r2SCAN gives the orthorhombic AlTaO4 (110) surface (space group Pbcn) a γ_surf of 1.40 J m⁻².

r2SCAN+rVV10 predicts that the monoclinic CsTaI6 (111) surface (space group C2/c) has a γ_surf of 0.15 J m⁻².

r2SCAN predicts that the tetragonal Sr2Pt7AlAs3 (101) surface (space group I-4m2) has a γ_surf of 1.09 J m⁻².

r2SCAN+rVV10 gives the trigonal MgSn3Se4S2Cl2 (01-18) surface (space group P-3m1) a γ_surf of 0.35 J m⁻².

r2SCAN gives the tetragonal CoNiBe2 (100) surface (space group I4/mmm) (non-spin-polarized) a γ_surf of 2.99 J m⁻².

r2SCAN predicts that the monoclinic MnFeGe2 (102) surface (space group P21) has a γ_surf of 0.96 J m⁻².

r2SCAN predicts that the monoclinic Cs2Ag (001) surface (space group P21/m) has a γ_surf of 0.09 J m⁻².

r2SCAN+rVV10 predicts that the orthorhombic Ag3PS4 (101) surface (space group Pmn21) has a γ_surf of 0.44 J m⁻².

r2SCAN+rVV10 gives the triclinic CaPbCu2SnTe4 (011) surface (space group P1) a γ_surf of 0.42 J m⁻².

r2SCAN predicts that the hexagonal PaNi3 (10-12) surface (space group P63/mmc) (non-spin-polarized) has a γ_surf of 1.70 J m⁻².

r2SCAN+rVV10 predicts that the (100) surface of GeTe (space group Pnma) has a γ_surf of 0.23 J m⁻².

r2SCAN predicts that the tetragonal Ta2SiO6 (101) surface (space group P42/mnm) has a γ_surf of 1.59 J m⁻².

r2SCAN predicts that the orthorhombic Zn7GaCrSn3ON11 (130) surface (space group Pmn21) (non-spin-polarized) (remark: may be polar) has a γ_surf of 1.33 J m⁻².

r2SCAN gives the (11-26) surface of RbPbNb3WO12 (space group R3m) (remark: perhaps lowered by a distortion) a γ_surf of 0.66 J m⁻².

r2SCAN predicts that the cubic Ba2CdNbO6 (210) surface (space group Fm-3m) has a γ_surf of 0.87 J m⁻².

PBEsol gives the tetragonal LiNiPdSb (101) surface (space group P4/nmm) (non-spin-polarized) (remark: perhaps lowered by a distortion) a γ_surf of 1.03 J m⁻².